DFT results

| formula | symmetry | functional | result |
|---|---|---|---|
| GaVO4 | I-4, No. 82 | r²SCAN | formation energy -2.29 eV/atom |
| MgNi2Ga2 | P-3m1, No. 164 | r²SCAN | bulk modulus 114 GPa |
| HgSb2 | I41/amd, No. 141 | r2SCAN+rVV10 | plasma frequency 6.10 eV; rms Fermi velocity 9.89 ×10⁵ m/s; resistivity times mean free path 13.8 ×10⁻¹⁶ Ω m²; lowest plasma frequency 4.46 eV; highest plasma frequency 6.77 eV; resistivity times mean free path along best axis 11.5 ×10⁻¹⁶ Ω m² |
| ScNi2Zn3 | P6/mmm, No. 191 | r²SCAN | field gradient Vzz (Sc) 5.79 ×10²¹ V/m²; field gradient's asymmetry (Sc) 0.00; quadrupole coupling size (Sc) 30.8 MHz; highest NQR line (Sc) 6.60 MHz; field gradient Vzz (Ni) 2.29 ×10²¹ V/m²; field gradient's asymmetry (Ni) 0.00 |